| Crystal | Space group | Functional | Volume [Å³ per atom] |
|---|---|---|---|
| WNiRu₃ | Cm | r2SCAN | 13 |